Calculated properties

aqueous-phase hydrolysis of the Ge-Se linkage by H<sub>3</sub>O⁺ in the GeH<sub>2</sub>(OH)-SeGeH<sub>3</sub> cluster representing GeSe, associative attack at 1 molar etchant, with 3 more water molecules included explicitly by PBE0-D3(BJ)/SMD//B3LYP-D4 (remark: this method missed its lab check; in ωB97M-V/SMD it lies below a neighboring minimum, so is no barrier from that side; probably too high, as the hydronium must stay beside the bond) => G<sub>rel</sub> of the 3rd TS (Ge–Se bond scission with H transfer, T = 25 °C, zero at isolated reactants) 70.6 kJ mol⁻¹
breaking of the Ga-P bond in a cluster model of GaP, Ga(OH)<sub>2</sub>(H<sub>2</sub>O)-PH<sub>2</sub>, on reaction with H<sub>3</sub>PO<sub>4</sub> in the aqueous phase, 1 explicit waters added, 1 mol/L etchant, incoming group attaches to the metal first by ωB97M-V/C-PCM//B3LYP-D4 (remark: this method missed its lab check; in ωB97M-V/SMD it lies below a neighboring minimum, so is no barrier from that side; includes the metal's uptake of water; the metal may hold too few waters) => free energy at 25 °C of the third activated complex (cleavage of the Ga-P bond) with the separated reactants taken as zero -40.8 kJ mol⁻¹
aqueous cleavage of the Si-Si bond of Si(OH)3-SiH2CH3 (a cluster model of carbon-doped silicon) by F⁻, associative attack at 1 molar etchant, with 3 more water molecules included explicitly by ωB97M-V/C-PCM//B3LYP-D4 (remark: this method missed its lab check; in ωB97M-V/SMD it lies below a neighboring minimum, so is no barrier from that side) => TS3 free energy referenced to the free reactants (H transfer, 25 °C) 37.9 kJ mol⁻¹
aqueous cleavage of the Si-P bond of SiH2(OH)-PH2 (a cluster model of phosphorus-doped silicon) by HF with H3O⁺, 1 M pre-complexed etchant, +3 explicit H2O, associative route by ωB97M-V/C-PCM//B3LYP-D4 (remark: this method missed its lab check; no saddle was found, so a constrained structure stands in for it; in ωB97M-V/SMD it lies below a neighboring minimum, so is no barrier from that side) => free energy of the Si–O bond-forming transition state TS3 relative to the isolated reactants at 25 °C -6.3 kJ mol⁻¹